formula, space group, functional, result
K2Cr3O10, No. 14, DFT-r2SCAN, b-axis electron effective mass 27 m_e; effective mass mn* for electrons 10° away from the c axis 28 m_e; electron eff. mass (10° off the (100) normal) 39 m_e
Li2NiCl4, Cmmm, r2SCAN+U, electron mass parallel to the c-axis 1.9 m_e; electron effective mass along the a axis 5.8 m_e
Bi2(SO4)3, No. 148, DFT-r2SCAN, in-plane (ab) electron effective mass 4.4 m_e; electron mass parallel to the c-axis 5.1 m_e
RbMn(SeO4)2, P-1, DFT-r2SCAN, effective electron mass at 5° to the [1−10] direction 11 m_e; effective electron mass at 17° to the [110] direction 47 m_e
Pb(IO3)2, No. 60, r2SCAN+rVV10, electron mass parallel to the c-axis 0.37 m_e; b-axis electron effective mass 0.58 m_e; electron effective mass along the a axis 1.2 m_e
Sm3WO6(BO3), P63, DFT-r2SCAN, in-plane (ab) electron effective mass 4.6 m_e; electron mass parallel to the c-axis 1.8 m_e
BaAuSeF, No. 67, DFT-r2SCAN, b-axis electron effective mass 0.26 m_e; electron effective mass along the a axis 0.94 m_e; electron mass parallel to the c-axis 1.7 m_e
C8H14B2F8N2, No. 14, r2SCAN+rVV10, b-axis electron effective mass 12 m_e; me* (6° from [100]) 18 m_e; me* at 6° from the ab-plane normal 38 m_e